At the DFT-LDA level, an isolated sheet of niobium(IV) selenide (NbSe<sub>2</sub>) (under an in-plane biaxial strain of -0.5%) shows a lowest optical phonon at the zone centre (negative if imaginary) of 127.3 cm⁻¹.